Zr2Ta3Fe (P63/mmc) by r²SCAN => mean spins by Hirshfeld partitioning (Fe) 1.48 μB
Zr3FeRu2 (P4/mmm) by r²SCAN => mean spins by Hirshfeld partitioning (Fe) 1.34 μB